Computed values

CsScH2P2O8 (P21/c), +3% uniaxial strain along [100] | DFT (PBEsol) (remark: doubtful) | conduction-band effective mass: 5.97 m_0